RPA on RPBE's orbitals, for r2SCAN's lowest face gives HfTiB4 [P6/mmm] an E_surf (RPA) of 3.36 J/m2.
DFT-r2SCAN gives Hf4BN2 [Cmcm] an elongation ratio of the Wulff shape of 1.02, a Wulff shape flatness of 1.02, a relative area of the most exposed facet family in the Wulff construction of 37 %, an area-averaged γ of the equilibrium crystal shape (ECS) of 2.191 J/m2, an energy of formation for a particle 5 nanometres in size of -1.093 eV/atom and a Wadell sphericity of the Wulff polyhedron of 0.93.
band alignment (HSE06, as a correction to r2SCAN+rVV10) gives the (102) facet of Cu2AlBSe4 [I-4] (against: water) a CBM energy above the H⁺/H₂ level at pH 7 (HSE06) of 0.81 eV, an OER driving force of photogenerated holes at pH 7 from HSE06 of 0.60 eV and a limiting driving force for water splitting at pH 7 (HSE06) of 0.60 eV.
DFT-r2SCAN predicts that interstitial Cl in HfTa2N [P4/nmm] (remark: with one N atom pushed out of its site) has an excess volume of the cell with one added Cl atom over the pristine cell of 12.7 Å^3.
DFT-PBEsol gives Ti7Te [Fm-3m] a bulk modulus B_0 of 121 GPa.
r2SCAN+U predicts that MnSiO3 (manganese metasilicate) [C2/c] has a net magnetic moment μ of 0.00 μB/atom.
DFT-r2SCAN predicts that K2Hg6Sn [P-3m1] has an elastic shear modulus of 7 GPa and a modulus of elasticity of 19 GPa.
DFT-r2SCAN predicts that Ba8Zn7Pd(CO3)8F16 [P-6] has an elastic shear modulus of 33 GPa and a modulus of elasticity of 87 GPa.
DFT-PBEsol gives the (112) surface of Ta3W2 [I4/mmm] a surface formation energy of 3.22 J/m2.
DFT-r2SCAN predicts that Ba3CoO5 [I4/mcm] has an elongation ratio of the Wulff shape of 1.34, a Wulff shape flatness of 1, a relative area of the most exposed facet family in the Wulff construction of 43 %, an area-averaged γ of the equilibrium crystal shape (ECS) of 0.76 J/m2, an energy of formation for a particle 5 nanometres in size of -2.305 eV/atom and a Wadell sphericity of the Wulff polyhedron of 0.93.
the study of a defect (r2SCAN, against HSE06's band edges) gives P_S in Cu2ZnIn2S5 [Cm] a defect formation energy at mid-gap under the most favorable growth conditions of 0.76 eV.
r2SCAN+rVV10 gives Hf3Te [P4/nmm] a bulk modulus B_0 of 60 GPa.